Computed values

| formula | system | theory | remark | result |
|---|---|---|---|---|
| a-HfO2 with OH coverage of 6.7 nm⁻² | S atom (bonded to O of the surface) of adsorbed atomic S, coverage 0.84 per nm² | HSE06 ΔSCF on r2SCAN+rVV10 geometries | not checked against measurements; one small patch, and a learned potential made the glass; a bond of the surface opens | S 2p3/2 core-level shift with respect to S bound to 2 H atoms in gaseous H2S -2.87 eV |
| (111) face of TiN with NH filling all positions of the missing next nitrogen layer | S atom (in F4S, which has no bond to the surface; bonded to 4 F) of reacted SF6 (split into F4S (with no bond to the surface) and 2 × F (on Ti)), coverage 1.08 per nm² | r2SCAN ΔSCF on r2SCAN+rVV10 geometries | not checked against measurements; an idealized termination; other products may be lower; a charge-transfer final state, so the main line may lie higher | E_B(S 2p3/2) + Φ(adsorbate-free surface) − E_B(S 2p3/2 of S bonded to 6 F in gas-phase SF6) -9.20 eV; final-state (FS) term of the S 2p3/2 CLS (ref. S bound to 6 F in SF6 gas, adsorbate-free surface WF added) -4.05 eV |